Simulation summary

[r2SCAN molecular dynamics] Mo(110) covered by a half-monolayer O adlayer in threefold hollows, (2×1) periodicity, one impact of a neutral 35 eV Ar atom, incident along the normal, on a line that passes 0.97 Å from Mo 0.1 Å below the top and 1.70 Å from Mo at the top, slab at 0 K, at the moment of the greatest force on the projectile (remark: one trajectory, not a mean): net force on the projectile = 53.9 eV/Å, distance between the projectile and the nearest Mo atom = 1.57 Å, projectile depth coordinate measured from the host's highest atom (positive into the solid) = -1.00 Å, kinetic energy of the projectile = 13.59 eV
[r2SCAN molecular dynamics] bare Al(100), one impact of a neutral 50 eV Ar atom, incident along the normal, aimed at a point 0.1 Å from the highest Al atom, on a line that passes 0.10 Å from Al at the top and 1.90 Å from Al 2.1 Å below the top, slab at 0 K, at the moment of the greatest force on the projectile (remark: one trajectory, not a mean): net force on the projectile = 82.4 eV/Å, distance between the projectile and the nearest Al atom = 1.34 Å, kinetic energy of the projectile = 20.02 eV